{"compound": "Cs2K2OBr2", "space_group": "I4/mmm", "method": "TDDFT on the F centre (PBE0, in an embedded cluster)", "mean energy of the F centre's absorption band by TDDFT [eV]": 1.85, "photon energy of the lowest part of the F centre's band by TDDFT [eV]": 1.746, "splitting of the F centre's band by TDDFT [eV]": 0.31}
{"compound": "Li5BrCl4", "space_group": "R-3m", "method": "TDDFT on the F centre (PBE0, in an embedded cluster)", "mean energy of the F centre's absorption band by TDDFT [eV]": 3.37, "photon energy of the lowest part of the F centre's band by TDDFT [eV]": 2.97, "splitting of the F centre's band by TDDFT [eV]": 0.60}